First-principles data

rev-vdW-DF2//r²SCAN+rVV10 run on SF4 adsorbed on Si(100)-(2×1), with one H on each dimer atom, coverage 0.85 per nm², intact (remark: not checked against measurements; at best metastable, as a reacted form is lower in r2SCAN+rVV10) finished: adsorption energy (negative if bound) = -0.25 eV
ωB97M-V//r²SCAN+rVV10 run on imidazole adsorbed on α-cristobalite SiO2(101) with 2.4 OSiMe3 and 2.4 OH per nm², intact molecule, surface coverage 0.61 nm^-2 (remark: not checked against measurements; one of several forms of this termination) finished: adsorption energy (negative if bound) = -0.89 eV
RPA+rSE@PBEsol//r²SCAN+rVV10 run on InMe3 adsorbed on fluorinated α-Al2O3(0001), with 15.3 bridging F per nm², intact molecule, surface coverage 0.73 nm^-2 (remark: not checked against measurements) finished: adsorption energy (negative if bound) = -0.37 eV
ωB97M-V//r²SCAN+rVV10 run on benzene adsorbed on amorphous HfO2 with 6.7 OH per nm², intact molecule, surface coverage 0.84 nm^-2 (remark: not checked against measurements; one small patch, and a learned potential made the glass) finished: adsorption energy (negative if bound) = -0.77 eV
RPBE//rev-vdW-DF2 run on CO adsorbed on Ru(0001) precovered with 5.9 Cl per nm², 1.02 nm² cell (remark: the same calculation in rev-vdW-DF2 missed its lab check on clean surfaces) finished: adsorption energy E_ads (negative = bound) = -1.50 eV, adsorption energy relative to that on the clean surface (positive = destabilized) = 0.15 eV
ωB97M-V//r²SCAN+rVV10 run on HfF4 adsorbate on NH2/NH-terminated β-Si3N4(0001) (6.0 NH2 nm⁻², 6.0 NH nm⁻²), intact molecule, surface coverage 0.67 nm^-2 (remark: not checked against measurements) finished: adsorption energy (negative if bound) = -1.61 eV